Calculated properties

SiHF(a) → SiF(a) + H(a) on the Mo(110) facet
functional: harmonic transition-state theory on optB88-vdW//rev-vdW-DF2
remark: the same calculation in rev-vdW-DF2 missed its lab check on barriers
log10 of the forward rate constant in s⁻¹ (200 °C): 11.8
log10 of the forward rate constant in s⁻¹ (300 °C): 12.0
log10 of the forward rate constant in s⁻¹ (400 °C): 12.1
log10 of the backward rate constant in s⁻¹ (300 °C, per site at unit coverages): 8.5

reaction Ru(C6H6)(chd)* → Ru(cyclo[CH2CHCHCHCHCH])(C6H6)* + H* on Ru(0001) precovered with 7.5 O per nm², 1.59 nm² cell, chd: 1,3-cyclohexadiene
functional: harmonic transition-state theory on r²SCAN+rVV10//rev-vdW-DF2
remark: the same calculation in rev-vdW-DF2 missed its lab check on clean surfaces' barriers; may be too fast, as any rise to the separated fragments isn't counted
log10 of the forward rate constant in s⁻¹ (200 °C): -0.4
log10 of the forward rate constant in s⁻¹ (300 °C): 2.0
log10 of the forward rate constant in s⁻¹ (400 °C): 3.6

reaction Mo(N(CH3)2)(NH3)* → Mo(HN(CH3)2)(NH2)* on Mo/N-terminated β-Mo2N(001)
functional: harmonic transition-state theory on RPBE//rev-vdW-DF2
log10 of the forward rate constant in s⁻¹ (200 °C): 3.4
log10 of the forward rate constant in s⁻¹ (300 °C): 5.2
log10 of the forward rate constant in s⁻¹ (400 °C): 6.6
log10 of the backward rate constant in s⁻¹ (300 °C): 2.6

Al(C2H5)3* + CuCl* → Al(C2H5)3Cl* + Cu* on θ-CuAl2(001) (Al termination)
functional: harmonic transition-state theory on optB88-vdW//rev-vdW-DF2
remark: the same calculation in rev-vdW-DF2 missed its lab check on barriers; further bonds break past the saddle
log10 of the forward rate constant in s⁻¹ (200 °C, per site at unit coverages): 6.9
log10 of the forward rate constant in s⁻¹ (300 °C, per site at unit coverages): 7.8
log10 of the forward rate constant in s⁻¹ (400 °C, per site at unit coverages): 8.4

surface reaction cyclo[C(CH2CH3)(SiCl2)CHCHCHCH](ads) → EtCp(ads) + SiCl2(ads) on CoSi2(111) with Si termination
functional: harmonic transition-state theory on r²SCAN+rVV10//rev-vdW-DF2
remark: the same calculation in rev-vdW-DF2 missed its lab check on barriers
log10 of the forward rate constant in s⁻¹ (200 °C): 4.6
log10 of the forward rate constant in s⁻¹ (300 °C): 6.2
log10 of the forward rate constant in s⁻¹ (400 °C): 7.4
log10 of the backward rate constant in s⁻¹ (300 °C, per site at unit coverages): 2.6

bond scission in CH2C(C)CH2* to give CH2CC* and CH2* on the N-terminated ε-TaN(10-11) slab
functional: harmonic transition-state theory on r²SCAN+rVV10//rev-vdW-DF2
remark: the same calculation in rev-vdW-DF2 missed its lab check on barriers
log10 of the forward rate constant in s⁻¹ (200 °C): -2.0
log10 of the forward rate constant in s⁻¹ (300 °C): 0.7
log10 of the forward rate constant in s⁻¹ (400 °C): 2.7
log10 of the backward rate constant in s⁻¹ (300 °C, per site at unit coverages): -8.1

TiI4(ad) + Al(N(CH3)2)2(ad) → TiI3(ad) + Al(N(CH3)2)2I(ad) on Al3Ti(110) (Al-terminated)
functional: harmonic transition-state theory on r²SCAN+rVV10//rev-vdW-DF2
remark: the same calculation in rev-vdW-DF2 missed its lab check on barriers; may include the slab's own magnetism; the saddle is only one stage's, and another may be higher; DFT didn't follow the whole path
log10 of the forward rate constant in s⁻¹ (200 °C, per site at unit coverages): 9.3
log10 of the forward rate constant in s⁻¹ (300 °C, per site at unit coverages): 9.7
log10 of the forward rate constant in s⁻¹ (400 °C, per site at unit coverages): 10.1
log10 of the backward rate constant in s⁻¹ (300 °C, per site at unit coverages): 8.1

step in which adsorbed CH3C(O)CHC(O)CH2O and adsorbed O react to give adsorbed CH3C(O)CHC(O)CHO and adsorbed OH on Cu(111)
functional: harmonic transition-state theory on optB88-vdW//rev-vdW-DF2
remark: the same calculation in rev-vdW-DF2 missed its lab check on barriers
log10 of the forward rate constant in s⁻¹ (200 °C, per site at unit coverages): 6.2
log10 of the forward rate constant in s⁻¹ (300 °C, per site at unit coverages): 7.4
log10 of the forward rate constant in s⁻¹ (400 °C, per site at unit coverages): 8.2
log10 of the backward rate constant in s⁻¹ (300 °C, per site at unit coverages): 5.8

reaction HI* + Cl* → HCl* + I* on Rh(111)
functional: harmonic transition-state theory on optB88-vdW//rev-vdW-DF2
remark: the same calculation in rev-vdW-DF2 missed its lab check on barriers
log10 of the forward rate constant in s⁻¹ (200 °C, per site at unit coverages): 11.8
log10 of the forward rate constant in s⁻¹ (300 °C, per site at unit coverages): 11.9
log10 of the forward rate constant in s⁻¹ (400 °C, per site at unit coverages): 11.9
log10 of the backward rate constant in s⁻¹ (300 °C, per site at unit coverages): 7.0

dissociation step *CH3CO → *CH3 + *CO on the (111) facet of Ir
functional: harmonic transition-state theory on rev-vdW-DF2
remark: this method missed its lab check on barriers
log10 of the forward rate constant in s⁻¹ (200 °C): -0.3
log10 of the forward rate constant in s⁻¹ (300 °C): 2.0
log10 of the forward rate constant in s⁻¹ (400 °C): 3.7
log10 of the backward rate constant in s⁻¹ (300 °C, per site at unit coverages): -3.9

dissociation step *CH3C(O)NC → *CH3 + *CNCO on the (0001) facet of Co
functional: harmonic transition-state theory on optB88-vdW//rev-vdW-DF2
remark: the same calculation in rev-vdW-DF2 missed its lab check on barriers
log10 of the forward rate constant in s⁻¹ (200 °C): -7.4
log10 of the forward rate constant in s⁻¹ (300 °C): -3.9
log10 of the forward rate constant in s⁻¹ (400 °C): -1.5
log10 of the backward rate constant in s⁻¹ (300 °C, per site at unit coverages): 1.2

the reaction CHCHCHC* → CHCHCH* + C* on Si-terminated tetragonal MoSi2(112)
functional: harmonic transition-state theory on RPBE//rev-vdW-DF2
log10 of the forward rate constant in s⁻¹ (200 °C): -7.5
log10 of the forward rate constant in s⁻¹ (300 °C): -3.9
log10 of the forward rate constant in s⁻¹ (400 °C): -1.4

C2* → 2 C* on the Pt(111) surface
functional: harmonic transition-state theory on RPBE//rev-vdW-DF2
remark: no saddle, as the path falls straight to the products
log10 of the forward rate constant in s⁻¹ (200 °C): 10.2
log10 of the forward rate constant in s⁻¹ (300 °C): 10.6
log10 of the forward rate constant in s⁻¹ (400 °C): 10.9
log10 of the backward rate constant in s⁻¹ (300 °C, per site at unit coverages): 1.1

the reaction CH3Br* → CH3* + Br* on Si-terminated TiSi(210) (axes b < c < a)
functional: harmonic transition-state theory on rev-vdW-DF2
remark: this method missed its lab check on barriers
log10 of the forward rate constant in s⁻¹ (200 °C): 5.0
log10 of the forward rate constant in s⁻¹ (300 °C): 6.3
log10 of the forward rate constant in s⁻¹ (400 °C): 7.3
log10 of the backward rate constant in s⁻¹ (300 °C, per site at unit coverages): -2.9
log10 of the reaction probability per collision from the gas (300 °C): -2.3

reaction TiCpNCl2* → TiNCl2* + (Cp)* on N/Ti-terminated TiN(100)
functional: harmonic transition-state theory on RPBE//rev-vdW-DF2
log10 of the forward rate constant in s⁻¹ (200 °C): -11.3
log10 of the forward rate constant in s⁻¹ (300 °C): -7.2
log10 of the forward rate constant in s⁻¹ (400 °C): -4.2
log10 of the backward rate constant in s⁻¹ (300 °C, per site at unit coverages): -2.5

WOF(a) → WO(a) + F(a) on the W(110) facet
functional: harmonic transition-state theory on r²SCAN+rVV10//rev-vdW-DF2
remark: the same calculation in rev-vdW-DF2 missed its lab check on barriers
log10 of the forward rate constant in s⁻¹ (200 °C): -1.4
log10 of the forward rate constant in s⁻¹ (300 °C): 1.0
log10 of the forward rate constant in s⁻¹ (400 °C): 2.7
log10 of the backward rate constant in s⁻¹ (300 °C, per site at unit coverages): 10.6